| compound | space group | functional | largest altermagnetic band splitting [eV] | average altermagnetic spin splitting [eV] | E(lowest non-altermagnetic order) − E(lowest altermagnetic order) [meV per magnetic atom] |
|---|---|---|---|---|---|
| Mn3HF5 | #31 | DFT (r2SCAN) | 0.15 | 0.027 | 0.4 |